compound	space group	functional	remark	magnetic moment [μ_B/atom]
Fe4AsSe7	#146	DFT-r2SCAN	-	0.08
AgMoF6	P-1	r²SCAN+U	the magnetic order is undecided	0.12
MgZr	#194	r²SCAN+rVV10	-	0.00
ScNbMn2Ge2	Pmn21	DFT-PBE	-	0.00
K2BrCl	Cm	HSEsol	-	0.00
Cs2NaLaP2	#137	DFT-r2SCAN	-	0.00
CoSiP	#31	DFT-PBE	-	0.00
LuCrF6	#74	r²SCAN+U	-	0.00